r²SCAN gives the (110) face of intermetallic Tc4Al11 (#2) a surface formation energy of 1.72 J/m2. r²SCAN predicts that the (101) surface of Tl2SeBr2Cl4 (I4/m) has a surface formation energy of 0.07 J/m2. r²SCAN+rVV10 predicts that the (110) face of beta-trilithium phosphate (#31) has a surface formation energy of 0.68 J/m2. r²SCAN+rVV10 gives the (210) face of Hf2Sb3Te (#58) a surface formation energy of 0.89 J/m2.